Computed values

pristine α-Al2O3(0001), F atom (bonded to Si, and to Al of the surface; F-Si 1.89 Å, F-surface Al 1.76 Å) of intact adsorbed SiF4, coverage 0.73 per nm² by r2SCAN on r2SCAN+rVV10 geometries (remark: partly dissociated, with a bond stretched by over 18%; a bond of the surface opens) => atoms-in-molecules (AIM) charge on F in the ground state -0.86 e, final-state partial charge on F from Bader analysis, including the charge of the core hole -0.04 e, increase in the adsorbate's Bader electron population with the core hole (an overestimate of the charge transfer) 0.14
(111) face of TiN with a full O adlayer, one-third H-capped, occupying the positions of the missing next N layer, F atom (bonded to Ti of the surface; accepting an H bond from O) of reacted ClF3 (split into Cl (on Ti), 2 × F (on Ti) and HF (with H from the slab, with no bond to the surface)), coverage 1.08 per nm² by r2SCAN on r2SCAN+rVV10 geometries (remark: an idealized termination; other products may be lower) => atoms-in-molecules (AIM) charge on F in the ground state -0.63 e, final-state partial charge on F from Bader analysis, including the charge of the core hole 0.02 e, increase in the adsorbate's Bader electron population with the core hole (an overestimate of the charge transfer) 0.42
monoclinic ZrO2 (P21/c), F on O's site next to a vacancy of O, charge +1, on the O site with 4 Zr at 2.15 to 2.27 Å and the O site with 3 Zr at 2.05 to 2.16 Å, atom: F with 3 Zr at 2.17 to 2.30 Å and 6 O at 2.50 to 2.80 Å, part of the defect by r2SCAN => QTAIM atomic charge of F in the ground state -0.81 e
bare NiSi(010), in the setting Pnma, whose b is the shortest axis, F atom (in CF; bonded to C) of reacted CF2 (split into CF (on Ni and Si) and F (on Si)), coverage 0.89 per nm² by r2SCAN on r2SCAN+rVV10 geometries (remark: the thin slab distorts; the surface is metastable, as it has a lower form; other products may be lower) => atoms-in-molecules (AIM) charge on F in the ground state -0.65 e, final-state partial charge on F from Bader analysis, including the charge of the core hole 0.01 e, increase in the adsorbate's Bader electron population with the core hole (an overestimate of the charge transfer) 0.72
pristine rhodium (111) substrate, F atom (bonded to C; F-C 1.38 Å; one of 2 alike) of intact adsorbed hexafluorobutadiene, coverage 1.01 per nm² by r2SCAN on r2SCAN+rVV10 geometries => atoms-in-molecules (AIM) charge on F in the ground state -0.64 e, final-state partial charge on F from Bader analysis, including the charge of the core hole 0.03 e, increase in the adsorbate's Bader electron population with the core hole (an overestimate of the charge transfer) 0.79
bare β-Ga2O3(010), F atom (in C5HF6O2; bonded to C; F-C 1.35 Å; one of 3 alike) of reacted hexafluoroacetylacetone (enol) (split into C5HF6O2 (on Ga and O) and H (on O)), coverage 0.73 per nm² by r2SCAN on r2SCAN+rVV10 geometries (remark: the surface is metastable, as it has a lower form; other products may be lower) => atoms-in-molecules (AIM) charge on F in the ground state -0.67 e, final-state partial charge on F from Bader analysis, including the charge of the core hole 0.07 e, increase in the adsorbate's Bader electron population with the core hole (an overestimate of the charge transfer) 0.16, spread of the F 1s initial-state shifts across like atoms (highest minus lowest) 0.11 eV
gaseous sulfur hexafluoride (SF6), F atom (bonded to S; one of 6 alike), isolated molecule by r2SCAN on r2SCAN+rVV10 geometries => atoms-in-molecules (AIM) charge on F in the ground state -0.67 e, final-state partial charge on F from Bader analysis, including the charge of the core hole 0.06 e
bare Mo(110), F atom (bonded to W, and to Mo of the surface; one of 3 alike) of intact adsorbed WF6, coverage 0.89 per nm² by r2SCAN on r2SCAN+rVV10 geometries (remark: partly dissociated, with a bond stretched by over 18%; at best metastable, as a reacted form is lower) => atoms-in-molecules (AIM) charge on F in the ground state -0.68 e, final-state partial charge on F from Bader analysis, including the charge of the core hole -0.03 e, increase in the adsorbate's Bader electron population with the core hole (an overestimate of the charge transfer) 0.64, spread of the F 1s initial-state shifts across like atoms (highest minus lowest) 0.27 eV